Simulation summary

[r2SCAN+rVV10] BaCeAgSe2S [Cmcm]: mean Bader atomic volume of silver = 20.3 Å3, mean Bader atomic volume of barium = 27.0 Å3, mean Bader atomic volume of cerium = 20.4 Å3, mean Bader atomic volume of selenium = 33.8 Å3, mean Bader atomic volume of sulfur = 26.8 Å3
[r²SCAN] F1 H1 Na2 [R3̄m]: formation enthalpy = -1.6 eV atom⁻¹